Calculations on the band of the antisymmetric Si-Cl stretch of Cl bonded to Si (mixed with the skeletal bend at Si bonded to three Cl and O; 2 modes per cell) at the reacting site after the step O-H* + SiCl4 → O-SiCl3* + HCl on hydroxyl-covered (0001) face of alpha-Al2O3 with 15.3 bridged OH groups/nm² (1.4 nm² cell) with PBEsol (remark: not checked against measurements; the product may have lower forms; less sure, as it couples to atoms that were held; rough, from few k-points) yield an infrared intensity (per cell, summed over both in-plane directions) of 740 km/mol.

Calculations on the band of the antisymmetric Ge-H stretch of GeH3 bonded to Si (2 modes per cell) at the reacting site after the step GeH4(g) → GeH3* + H* (at an adatom and the nearest rest atom (bare Si and bare Si)) on clean Si(111)-2×2 with adatoms (1.5 nm² cell) with PBEsol (remark: not checked against measurements; the product may have lower forms; rough, from few k-points) yield an infrared intensity (per cell, summed over both in-plane directions) of 200 km/mol.

With PBEsol, we obtain for the band of the umbrella of CH3 bonded to Si (2 modes per cell) at the reacting site after the step N-H* + SiMe3(NMe2) → N-SiMe2(NMe2)* + CH4 on β-phase Si3N4 (0001) surface with areal densities of 6.0 NH2/nm² and 6.0 NH/nm² (1.5 nm² cell) (remark: not checked against measurements; the product may have lower forms) an infrared intensity (per cell, field normal to the surface) of 13 km/mol.

With r²SCAN+rVV10, we obtain for the band of the O-H stretch of weakly hydrogen-bonded OH bonded to Si (the higher in wavenumber of 2 such; one mode per cell) at the reacting site before the step O-MoCl4* + H2O → O-MoCl3(OH)* + HCl (earlier: MoCl5 binds at O-H and loses Cl as HCl) on Q³ α-cristobalite SiO2(101) surface (4.9 SiOH nm⁻²) (1.6 nm² cell) (remark: not checked against measurements) an infrared intensity (per cell, field normal to the surface) of 9.3 km/mol.